Ca2 Cu7 Ga1 (P-4m2, no. 115) by r2SCAN → small-sphere absorption in water over the 400–700 nm range 27 μm²/μm³, small-sphere absorption in water over the 700–1350 nm range 2.7 μm²/μm³
Ag1 Au1 Pd2 (P4/mmm, no. 123) by r2SCAN → real permittivity ε′ at 633 nm -5.3, imaginary dielectric function ε2(633 nm) 15
IrPtZnAl (P4mm) by r2SCAN → formation enthalpy -0.77 eV/atom
Cl2 Cs2 I4 Pu1 (C2/m, no. 12) by r2SCAN+U → average QTAIM atomic volume of Cs 41.5 Å³, average QTAIM atomic volume of Pu 19.9 Å³, average QTAIM atomic volume of I 53.0 Å³, average QTAIM atomic volume of Cl 36.2 Å³